First-principles data

Compound; Symmetry; Case; Functional; Remark; Result
AlN; -; point defect Na_{Al}, overall spin moment 2 μB when the defect charge is +2, 3 μB when it is +1; DD-r²SCAN; "the spin is unsure; may be a broken-symmetry spin state"; "mass-weighted displacement ΔQ between charge states +2 and +1 1.12 amu^½ Å; largest atomic displacement between the +2 and +1 charge states 0.12 Å"
α-SnO; -; (In_{Sn}–N_{O}) defect complex, charge 0, Cs symmetry, local vibrational mode: the 2nd highest of 2; PBEsol at r²SCAN's lattice; its lab check passed, but had no case like this; harm. freq. 553 cm-1
non-crystalline ZrF4; -; top Zr atom (originally bonded to 6 F) carrying 4 OCH3 (the surface has 4 F fewer), A = 1.39 nm² per surface cell; r²SCAN+rVV10; "a state may be metastable; one site of one small amorphous model"; "Bader charge on Zr 2.74 e; total Bader charge on the ligands -2.39 e; outward displacement of the Zr atom -0.15 Å; shortest Zr-surface bond distance, d_min 2.10 Å; number of remaining Zr–surface bonds 3"
MgZnSe2; P-4m2; As on Zn's site, an ordered alloy; hybrid DFT (HSE06); -; "zero-phonon line for hole capture in charge state 0 1.89 eV; Franck–Condon shift for hole capture at charge 0 1.01 eV; mean phonon energy Eph for capture of a hole by the 0 charge state 17 meV; lower bound on the Huang–Rhys factor S for hole capture in charge state 0 60.3; classical activation barrier to radiationless hole capture at a centre of charge 0 0.19 eV; free-to-bound emission peak (radiative hole capture, initial q = 0) 0.89 eV"
amorphous oxide of In and Zn in the atomic ratio 2:1; -; "O atom (neighbours Zn at 1.98 Å (which has 4 O), In at 2.09 Å (4 O), In at 2.18 Å (6 O), In at 2.23 Å (6 O); 3.18 Å from the defect) at an O vacancy holding one H (charge +1; as H on metal; the missing O was bonded to 3 In and 1 Zn; nearest metals In at 2.1 Å, Zn at 2.4 Å, In at 2.6 Å, In at 2.7 Å and In at 3.0 Å)"; DFT (r2SCAN); "such values missed their lab check; a learned potential made the glass; includes a lasting rearrangement of the glass"; "¹⁷O quadrupolar coupling constant C_Q -3.04 MHz; electric field gradient asymmetry parameter 0.15"
AlAs; -; (Be_{Al}–V_{As}) defect complex, ground-state structure at each charge state q; hybrid DFT (HSE06); "it may have changed its form; not checked against measurements"; "strain-induced change in formation energy of the defect in charge state 0, most favourable orientation, (001) biaxial strain of -2% -312 meV; change in defect formation energy at -1% strain under uniaxial stress along [110] for charge state 0, most favorable orientation -104 meV"
non-crystalline In–Ga–Zn oxide with [In]:[Ga]:[Zn] = 2:1:3; -; "O atom (bonded to 3 In; to 3 In and 1 Zn without the defect; 2.45 Å from the defect) at an O vacancy (charge +2; the missing O was bonded to 3 In and 1 Zn; nearest metals In at 2.1 Å, In at 2.4 Å, In at 2.7 Å, Zn at 2.8 Å and Zn at 3.4 Å)"; DFT (r2SCAN); "such values missed their lab check; a learned potential made the glass; includes a lasting rearrangement of the glass"; "¹⁷O quadrupolar coupling constant C_Q 3.68 MHz; electric field gradient asymmetry parameter 0.55"
α-cristobalite SiO2(101) with 4.9 single silanols per nm²; -; band of the symmetric Al-C stretch of CH3 bonded to Al (one mode per cell) at the reacting site after the step O-SiMe3* + AlMe3 → O-AlMe2* + SiMe4 (earlier: SiMe3(NMe2) binds at O-H and loses NMe2 as HNMe2), 1.6 nm² cell; r²SCAN+rVV10; "such values missed their lab check in r2SCAN+rVV10; the product may have lower forms; less sure, as it couples to atoms that were held"; "harm. freq. 544 cm-1; harmonic wavenumber ν̃ of the deuterated analogue (D instead of H) 489 cm-1"
β-Si3N4(0001) with NH2 and NH coverages of 6.0 and 6.0 nm⁻²; -; "etch step (*N)2(*NH)Sn(NH2) + HCl(g) → (*N)2(*NH)SnCl + NH3(g) (HCl replacing NH2; Sn in place of the reacting Si atom), 1.50 nm² slab model"; HSE06-D3(BJ)//r²SCAN+rVV10 with a ωB97M-V cluster correction; not checked against measurements; "reaction energy from separated reactants to separated products -1.00 eV; ΔE (separated reactants → adsorbed products) -1.06 eV; desorption energy E_des of the volatile product 0.07 eV"
a bilayer of GaSe-type Ga2SeTe (Se-Ga-Ga-Te from the bottom) on ZrSe2 in AbC BaaB stacking; -; sites lettered from the bottom, anions in capitals, strained to a common lattice; HSE06-D3(BJ) on r²SCAN+rVV10 geometries; not checked against measurements; electrostatic potential step Δφ across the slab (vacuum above minus below) 282.0 mV
3C-SiC; -; (V_{Si}–H_{i}) defect complex, ground-state structure at each charge state q; DD-r²SCAN; "the spin is unsure; not checked against measurements"; "relaxation volume ΔV_rel of the -1 charge state, Fermi energy at the valence band edge 3.1 Å^3; defect relaxation volume in charge state -1 at EF = E_CBM 3.4 Å^3; gradient of formation energy against tensile biaxial strain, (001) plane, charge -1, p-type limit (EF at VBM) -61 meV/%; dE_f/dε for uniaxial stress ∥ [110] (ε > 0 in tension, q = -1, EF = E_VBM, min. over orientations) -45 meV/%; formation energy change per unit tensile strain under [110] uniaxial stress, highest value over orientations, q = -1, EF at the valence band maximum -20 meV/%"
Cl dopant at the coincidence-matched Ru(0001)–Ti(0001) heterointerface; -; area per solute 1.01 nm², surface cell ratio 16:13, relative rotation 13.9°, residual Ti strain 2.2% / 2.2%; RPBE; "the same calculation in r2SCAN missed its lab check; an idealized interface, with no sites tried inside the Ti; a lower structure may exist; a lower, rearranged form isn't counted; the conductor would break within itself first"; solute-induced change in the work of separation per solute atom in the Rice-Wang model, solute on the Ru side after fracture (negative = embrittling) -4.39 eV